Simulation summary

Task: estimate the LAK on r2SCAN geometries result for a Ga atom (bonded to 4 O; 3.38 Å from the defect) at an O vacancy holding one H (charge +1; as H on metal; the missing O was bonded to 3 Ga; nearest metals Ga at 1.9 Å, Ga at 2.0 Å, Ga at 2.3 Å, Ga at 3.4 Å and Ga at 3.4 Å) in a-GaZnO (Ga:Zn = 5:1) (remark: such values missed their lab check; a learned potential made the glass).
Answer: quadrupole coupling C_Q of ⁷¹Ga 16.3 MHz

Q: What does HSE06 on r2SCAN geometries give for a Ga atom (bonded to 4 O; 3.29 Å from the defect) at interstitial H (charge -1; as H on metal; nearest metals Zn at 1.6 Å, Zn at 2.2 Å, Zn at 2.4 Å, Zn at 2.8 Å and Ga at 2.8 Å) in amorphous Ga-Zn oxide (Ga:Zn = 1:1) (remark: such values missed their lab check; a learned potential made the glass; usually not the lowest form at this charge; includes a lasting rearrangement of the glass)?
A: The quadrupole coupling C_Q of ⁷¹Ga is -17.8 MHz.

Q: What does DFT (r2SCAN) give for a Ga atom (bonded to 5 O; 3.58 Å from the defect) at interstitial H (charge -1; as a hydroxyl; nearest metals In at 2.6 Å, In at 2.6 Å, In at 2.8 Å, In at 2.9 Å and In at 3.3 Å) in amorphous In-Ga oxide (In:Ga = 2:1) (remark: such values missed their lab check; a learned potential made the glass; metals trap two of the electrons, and in HSE06 such forms are almost never as stable as charge +1)?
A: The quadrupole coupling C_Q of ⁷¹Ga is 24.1 MHz and the field-gradient asymmetry η is 0.80.

Task: estimate the r2SCAN with semicore states result for a Ga atom (bonded to 5 O at 1.87 to 2.06 Å) in Ga$_{2}$O$_{3}$ in the amorphous state (defect-free, melt-quenched sample 7) (remark: such values missed their lab check; a learned potential made the glass).
Answer: quadrupole coupling C_Q of ⁷¹Ga -21.3 MHz

Q: What does LAK on r2SCAN geometries give for a Ga atom (bonded to 5 O at 1.88 to 1.98 Å) in a-InGaO (In:Ga = 1:1) (defect-free, melt-quenched sample 7) (remark: such values missed their lab check; a learned potential made the glass)?
A: The quadrupole coupling C_Q of ⁷¹Ga is 8.3 MHz.

Q: What does LAK on r2SCAN geometries give for a Ga atom (bonded to 4 O; 2.44 Å from the defect) at an O vacancy with one H 2.1 Å away (charge +1; as H on metal; the missing O was bonded to 3 Ga; the metals nearest to the vacant site are Ga at 1.9 Å, Ga at 2.2 Å, Ga at 2.4 Å, Zn at 2.6 Å and Zn at 2.7 Å) in a-GaZnO (Ga:Zn = 1:2) (remark: such values missed their lab check; a learned potential made the glass; the sign means little, as η is near 1)?
A: The quadrupole coupling C_Q of ⁷¹Ga is 27.2 MHz.

Q: What does LAK on r2SCAN geometries give for a Ga atom (bonded to 4 O; 3.97 Å from the defect) at an O vacancy (charge 0; the missing O was bonded to 1 In and 2 Ga; nearest metals Ga at 1.6 Å, In at 1.9 Å, Ga at 2.4 Å, Zn at 2.8 Å and In at 3.6 Å) in amorphous In-Ga-Zn oxide (In:Ga:Zn = 1:2:1) (remark: such values missed their lab check; a learned potential made the glass)?
A: The quadrupole coupling C_Q of ⁷¹Ga is -17.9 MHz.

Task: estimate the LAK on r2SCAN geometries result for a Ga atom (bonded to 5 O; 2.76 Å from the defect) (the higher in coupling of 2 such) at interstitial H (charge -1; as a hydroxyl; nearest metals Ga at 2.6 Å, Ga at 2.6 Å, Ga at 2.8 Å, Ga at 2.8 Å and In at 3.0 Å) in a-InGaO (In:Ga = 1:5) (remark: such values missed their lab check; a learned potential made the glass; the structure isn't a minimum in HSE06; metals trap two of the electrons, and in HSE06 such forms are almost never as stable as charge +1; includes a lasting rearrangement of the glass).
Answer: quadrupole coupling C_Q of ⁷¹Ga 9.4 MHz

Task: estimate the LAK on r2SCAN geometries result for a Ga atom (bonded to 4 O; 2.98 Å from the defect) at an O vacancy with one H 2.1 Å away (charge -1; as H on metal; the missing O was bonded to 2 In, 1 Ga and 1 Zn; the metals nearest to the vacant site are In at 1.3 Å, In at 2.1 Å, Ga at 2.3 Å, Zn at 2.7 Å and Ga at 3.4 Å) in amorphous InGaZnO$_{4}$ quenched at 3 K/ps (remark: such values missed their lab check; a learned potential made the glass; metals trap two of the electrons, and in HSE06 such forms are almost never as stable as charge +1).
Answer: quadrupole coupling C_Q of ⁷¹Ga -22.1 MHz

Task: estimate the LAK on r2SCAN geometries result for a Ga atom (bonded to 5 O at 1.83 to 2.06 Å) in amorphous In-Ga-Zn-O (In:Ga:Zn = 1:4:1) (defect-free, melt-quenched sample 7) (remark: such values missed their lab check; a learned potential made the glass; the sign means little, as η is near 1).
Answer: quadrupole coupling C_Q of ⁷¹Ga 10.4 MHz

Q: What does r2SCAN with semicore states give for a Ga atom (bonded to 4 O at 1.80 to 1.87 Å) in a-GaZnO (Ga:Zn = 2:1) (defect-free, melt-quenched sample 5) (remark: such values missed their lab check; a learned potential made the glass)?
A: The quadrupole coupling C_Q of ⁷¹Ga is -15.3 MHz.

Q: What does LAK on r2SCAN geometries give for a Ga atom (bonded to 4 O; 2.96 Å from the defect) at an O vacancy with one H 2.4 Å away (charge -1; as H on metal; the missing O was bonded to 1 In, 1 Ga and 2 Zn; the metals nearest to the vacant site are Zn at 1.5 Å, Zn at 1.6 Å, In at 2.0 Å, Ga at 3.0 Å and Ga at 3.6 Å) in amorphous In-Ga-Zn-O (In:Ga:Zn = 1:1:2) (remark: such values missed their lab check; a learned potential made the glass; it may ionize in a larger cell; metals trap two of the electrons, and in HSE06 such forms are almost never as stable as charge +1; includes a lasting rearrangement of the glass)?
A: The quadrupole coupling C_Q of ⁷¹Ga is 32.5 MHz.

Q: What does LAK on r2SCAN geometries give for a Ga atom (bonded to 4 O; to 5 O without the defect; 2.61 Å from the defect) at interstitial H (charge -1; as a hydroxyl; nearest metals Ga at 2.4 Å, Ga at 2.5 Å, Ga at 2.6 Å, Ga at 2.6 Å and In at 2.8 Å) in amorphous In-Ga oxide (In:Ga = 1:2) (remark: such values missed their lab check; a learned potential made the glass; metals trap two of the electrons, and in HSE06 such forms are almost never as stable as charge +1; includes a lasting rearrangement of the glass)?
A: The quadrupole coupling C_Q of ⁷¹Ga is -13.5 MHz.

Task: estimate the DFT (r2SCAN) result for a Ga atom (bonded to 4 O; 1.99 Å from the defect) at an O vacancy (charge +2; the missing O was bonded to 2 Ga and 1 Zn; nearest metals Ga at 1.6 Å, Ga at 2.0 Å, Zn at 2.4 Å, Ga at 3.3 Å and Zn at 3.3 Å) in amorphous In-Ga-Zn-O (In:Ga:Zn = 1:3:6) (remark: such values missed their lab check; a learned potential made the glass; includes a lasting rearrangement of the glass).
Answer: quadrupole coupling C_Q of ⁷¹Ga 18.8 MHz and field-gradient asymmetry η 0.85

Q: What does HSE06 on r2SCAN geometries give for a Ga atom (with a share of the trapped electrons; neighbours O at 1.84, 1.85 and 1.90 Å; nearest metal Ga at 2.66 Å; 1.54 Å from the defect) at an O vacancy (charge 0; the missing O was bonded to 2 Ga and 1 Zn; nearest metals Ga at 1.5 Å, Ga at 1.6 Å, Zn at 1.9 Å, Ga at 3.5 Å and Zn at 3.5 Å) in amorphous In-Ga-Zn-O (In:Ga:Zn = 1:3:2) (remark: such values missed their lab check; a learned potential made the glass)?
A: The quadrupole coupling C_Q of ⁷¹Ga is 8.5 MHz and the field-gradient asymmetry η is 0.56.

Q: What does LAK on r2SCAN geometries give for a Ga atom (bonded to 5 O; to 4 O without the defect; 3.36 Å from the defect) at interstitial H (charge -1; as H on metal; nearest metals Ga at 1.7 Å, In at 1.8 Å, Zn at 3.0 Å, In at 3.0 Å and Zn at 3.1 Å) in amorphous In-Ga-Zn oxide (In:Ga:Zn = 2:1:2) (remark: such values missed their lab check; a learned potential made the glass; usually not the lowest form at this charge; includes a lasting rearrangement of the glass)?
A: The quadrupole coupling C_Q of ⁷¹Ga is 13.2 MHz.